Computed values

SrAsH in No. 160, -1.5% biaxial strain parallel to (0001) | HSE06+BSE | median optical excitation energy: 3.921 eV
Pb₄SSe₂Te in No. 66 | MN12-SX | median optical excitation energy: 3.245 eV
Cu₂ZnGeS₄ in No. 40 | GGA-PBEsol | median optical excitation energy: 3.761 eV
perovskite CdTiO₃ in No. 62 | mBJ | median optical excitation energy: 6.166 eV